Crystal	Symmetry	System	Method	Remark	Result
TaCoNiSi₃	R3m	-	r²SCAN+SOC	-	DOS within ~0.4 eV of E_F 0.216 states/eV per atom
Ba2Sr7	P-3m1	(10-11) surface, 10.5 Å film	HISS	-	DOS within ~0.2 eV of E_F 1.337 states/eV per atom
Ba₂Pd₂Se₃S	Pm	-	r2SCAN meta-GGA	-	Θ_D (elastic) 192.8 K
Pd₂P	Fm-3m	(111) surface, 9.8 Å slab	HSE06 hybrid DFT	doubtful: it includes the strain energy of another functional's geometry	surface energy σ 0.60 J/m2